When HfTaB₄ [P6/mmm] is calculated with Ziman's formula (on r2SCAN's electron-phonon coupling, with PBEsol's spin-orbit correction), the rise of the phonon-limited resistivity with temperature at 300 K in r2SCAN, with any correction for spin-orbit coupling is 0.472 % per K.
When NaAuSb [F-43m] is calculated with Ziman's formula (on r2SCAN's electron-phonon coupling, with PBEsol's spin-orbit correction), the rise of the phonon-limited resistivity with temperature at 300 K in r2SCAN, with any correction for spin-orbit coupling is 0.342 % per K.
We ran Ziman's formula (on r2SCAN's electron-phonon coupling, with PBEsol's spin-orbit correction) on Sc₂TaC₂ [C2/c] and found that its rise of the phonon-limited resistivity with temperature at 300 K in r2SCAN, with any correction for spin-orbit coupling is 0.469 % per K.
We ran Ziman's formula (on r2SCAN's electron-phonon coupling, with PBEsol's spin-orbit correction) on AuInAl [F4̄3m] (spin-orbit: if heavy) and found that its rise of the phonon-limited resistivity with temperature at 300 K in r2SCAN, with any correction for spin-orbit coupling is 0.360 % per K.
We ran Ziman's formula (on r2SCAN's electron-phonon coupling, with PBEsol's spin-orbit correction) on Hf3GeN [Cmcm] and found that its rise of the phonon-limited resistivity with temperature at 300 K in r2SCAN, with any correction for spin-orbit coupling is 0.383 % per K.
When Hf₃SiN₂ [P6₃/mmc] (spin-orbit: if heavy) is calculated with Ziman's formula (on r2SCAN's electron-phonon coupling, with PBEsol's spin-orbit correction), the rise of the phonon-limited resistivity with temperature at 300 K in r2SCAN, with any correction for spin-orbit coupling is 0.395 % per K.
When Rh₅Pt₂ [I4/mmm] is calculated with Ziman's formula (on r2SCAN's electron-phonon coupling, with PBEsol's spin-orbit correction), the rise of the phonon-limited resistivity with temperature at 300 K in r2SCAN, with any correction for spin-orbit coupling is 0.365 % per K.
When Y₃Sb₂Te [P3̄m1] is calculated with Ziman's formula (on r2SCAN's electron-phonon coupling, with PBEsol's spin-orbit correction), the rise of the phonon-limited resistivity with temperature at 300 K in r2SCAN, with any correction for spin-orbit coupling is 0.353 % per K.
When CePd₅Ag₂ [I4/mmm] is calculated with Ziman's formula (on r2SCAN's electron-phonon coupling, with PBEsol's spin-orbit correction), the rise of the phonon-limited resistivity with temperature at 300 K in r2SCAN, with any correction for spin-orbit coupling is 0.348 % per K.
When LuHfN₂ [R3̄m] is calculated with Ziman's formula (on r2SCAN's electron-phonon coupling, with PBEsol's spin-orbit correction), the rise of the phonon-limited resistivity with temperature at 300 K in r2SCAN, with any correction for spin-orbit coupling is 0.452 % per K.
When W₃Si₄ [I4/mmm] is calculated with Ziman's formula (on r2SCAN's electron-phonon coupling, with PBEsol's spin-orbit correction), the rise of the phonon-limited resistivity with temperature at 300 K in r2SCAN, with any correction for spin-orbit coupling is 0.399 % per K.
When YHf₂N₃ [P6₃/mmc] (spin-orbit: if heavy) is calculated with Ziman's formula (on r2SCAN's electron-phonon coupling, with PBEsol's spin-orbit correction), the rise of the phonon-limited resistivity with temperature at 300 K in r2SCAN, with any correction for spin-orbit coupling is 0.446 % per K.
We ran Ziman's formula (on r2SCAN's electron-phonon coupling, with PBEsol's spin-orbit correction) on TiW₃ [Fm3̄m] and found that its rise of the phonon-limited resistivity with temperature at 300 K in r2SCAN, with any correction for spin-orbit coupling is 0.376 % per K.
When BaZr₄Te₈ [R3̄m] is calculated with Ziman's formula (on r2SCAN's electron-phonon coupling, with PBEsol's spin-orbit correction), the rise of the phonon-limited resistivity with temperature at 300 K in r2SCAN, with any correction for spin-orbit coupling is 0.342 % per K.
When Sn4SbTe7 [P-3m1] is calculated with Ziman's formula (on r2SCAN's electron-phonon coupling, with PBEsol's spin-orbit correction), the rise of the phonon-limited resistivity with temperature at 300 K in r2SCAN, with any correction for spin-orbit coupling is 0.340 % per K.
When Hf₃Re₂Au [P4/mmm] is calculated with Ziman's formula (on r2SCAN's electron-phonon coupling, with PBEsol's spin-orbit correction), the rise of the phonon-limited resistivity with temperature at 300 K in r2SCAN, with any correction for spin-orbit coupling is 0.346 % per K.
When Sc₄Bi₃Se [P6̄m2] (spin-orbit: if heavy) is calculated with Ziman's formula (on r2SCAN's electron-phonon coupling, with PBEsol's spin-orbit correction), the rise of the phonon-limited resistivity with temperature at 300 K in r2SCAN, with any correction for spin-orbit coupling is 0.365 % per K.
When NaCl-type ScBi is calculated with Ziman's formula (on r2SCAN's electron-phonon coupling, with PBEsol's spin-orbit correction), the rise of the phonon-limited resistivity with temperature at 300 K in r2SCAN, with any correction for spin-orbit coupling is 0.362 % per K.
When Hf₃GeC [Cmcm] is calculated with Ziman's formula (on r2SCAN's electron-phonon coupling, with PBEsol's spin-orbit correction), the rise of the phonon-limited resistivity with temperature at 300 K in r2SCAN, with any correction for spin-orbit coupling is 0.379 % per K.
When OsGa [Pm-3m] is calculated with Ziman's formula (on r2SCAN's electron-phonon coupling, with PBEsol's spin-orbit correction), the rise of the phonon-limited resistivity with temperature at 300 K in r2SCAN, with any correction for spin-orbit coupling is 0.346 % per K.
When HfVP [Pnma] is calculated with Ziman's formula (on r2SCAN's electron-phonon coupling, with PBEsol's spin-orbit correction), the rise of the phonon-limited resistivity with temperature at 300 K in r2SCAN, with any correction for spin-orbit coupling is 0.399 % per K.
We ran Ziman's formula (on r2SCAN's electron-phonon coupling, with PBEsol's spin-orbit correction) on Sc₃PtZn₂ [P3̄m1] and found that its rise of the phonon-limited resistivity with temperature at 300 K in r2SCAN, with any correction for spin-orbit coupling is 0.351 % per K.
We ran Ziman's formula (on r2SCAN's electron-phonon coupling, with PBEsol's spin-orbit correction) on Sc₅SbSe₅ [C2/m] and found that its rise of the phonon-limited resistivity with temperature at 300 K in r2SCAN, with any correction for spin-orbit coupling is 0.370 % per K.
When In3Te2Se2 [C2/m] is calculated with Ziman's formula (on r2SCAN's electron-phonon coupling, with PBEsol's spin-orbit correction), the rise of the phonon-limited resistivity with temperature at 300 K in r2SCAN, with any correction for spin-orbit coupling is 0.341 % per K.
We ran Ziman's formula (on r2SCAN's electron-phonon coupling, with PBEsol's spin-orbit correction) on Na4HgIn3 [P-4m2] and found that its rise of the phonon-limited resistivity with temperature at 300 K in r2SCAN, with any correction for spin-orbit coupling is 0.341 % per K.
When TiTa₄W₃ [Pmmm] is calculated with Ziman's formula (on r2SCAN's electron-phonon coupling, with PBEsol's spin-orbit correction), the rise of the phonon-limited resistivity with temperature at 300 K in r2SCAN, with any correction for spin-orbit coupling is 0.361 % per K.
When Ca₅Ni₂Sb [I4/mcm] is calculated with Ziman's formula (on r2SCAN's electron-phonon coupling, with PBEsol's spin-orbit correction), the rise of the phonon-limited resistivity with temperature at 300 K in r2SCAN, with any correction for spin-orbit coupling is 0.348 % per K.
We ran Ziman's formula (on r2SCAN's electron-phonon coupling, with PBEsol's spin-orbit correction) on Pt₃Cu₄Zn [Pmmm] (spin-orbit: if heavy) and found that its rise of the phonon-limited resistivity with temperature at 300 K in r2SCAN, with any correction for spin-orbit coupling is 0.351 % per K.
We ran Ziman's formula (on r2SCAN's electron-phonon coupling, with PBEsol's spin-orbit correction) on Pd₅HgZn₂ [I4/mmm] and found that its rise of the phonon-limited resistivity with temperature at 300 K in r2SCAN, with any correction for spin-orbit coupling is 0.350 % per K.
When PtPb2 [Fm-3m] is calculated with Ziman's formula (on r2SCAN's electron-phonon coupling, with PBEsol's spin-orbit correction), the rise of the phonon-limited resistivity with temperature at 300 K in r2SCAN, with any correction for spin-orbit coupling is 0.339 % per K.
When PtAu [R3̄m] is calculated with Ziman's formula (on r2SCAN's electron-phonon coupling, with PBEsol's spin-orbit correction), the rise of the phonon-limited resistivity with temperature at 300 K in r2SCAN, with any correction for spin-orbit coupling is 0.346 % per K.
We ran Ziman's formula (on r2SCAN's electron-phonon coupling, with PBEsol's spin-orbit correction) on LaPt2B2C [I4/mmm] and found that its rise of the phonon-limited resistivity with temperature at 300 K in r2SCAN, with any correction for spin-orbit coupling is 0.415 % per K.